Calculations on Sc₄AlN₅ [I4/m, No. 87] with PET-OMat-S (machine-learned potential) yield a formation energy of -1.75 eV/atom. With GGA-PBE, we obtain for HfTiPb₂O₆ [Amm2, No. 38] (pressure: 6 GPa) (remark: doubtful) an electron effective mass of 0.93 m_e. With GGA-PBEsol, we obtain for Al4As3P [P-43m] a volume of 22.3 Å³/atom. With GGA-PBEsol, we obtain for ScLa [P4/mmm, No. 123] (biaxial ε_∥ = +1%, (001) plane) (remark: without LO-TO splitting) a highest zone-center phonon of 167 cm-1.